Computed values

Task: estimate the HSE06 result for a gold substitutional on zirconium (Au_{Zr}) in monoclinic zirconium oxide [P2_1/c] (charge 0, spin 1/2, about C1 symmetry, nucleus: Zr with 7 O at 2.08 to 2.18 Å, 2.08 Å from the atom with the most spin) (remark: this charge is never the stable one; the isotropic part is numerically unsure by about 3 MHz; the isotropic part lacks core polarization).
Answer: isotropic ⁹¹Zr hyperfine coupling a 13.6 MHz